Simulation summary

formula  system  functional  remark  result
As on Ga's site near the interface of HfO2 on GaAs(110)  4.9 Å into the GaAs from interface 2, the lower (110) face of GaAs against HfO2, at a site bonded to 4 As  HSE  one site in one model; this method missed its lab check  vertical level above valence band of GaAs (charge +2 to +1) 0.50 eV; relaxation energy after the vertical transition (charge +2 to +1) 0.23 eV; vertical level above valence band of GaAs (charge +1 to +2) 0.04 eV; relaxation energy after the vertical transition (charge +1 to +2) 0.22 eV; mass-weighted displacement ΔQ between the charge states (+2/+1) 2.8 amu^½ Å
V_P near the interface of pseudomorphic In₀.₅Ga₀.₅P on GaAs(001)  0.7 Å into In₀.₅Ga₀.₅P from interface 1, local environment 3 Ga + 1 In  HSE  one site in one model; one charge is only metastable; this method missed its lab check  vertical level above valence band of GaAs (charge +3 to +2) 0.35 eV; relaxation energy after the vertical transition (charge +3 to +2) 0.46 eV; mass-weighted displacement ΔQ between the charge states (+3/+2) 7.7 amu^½ Å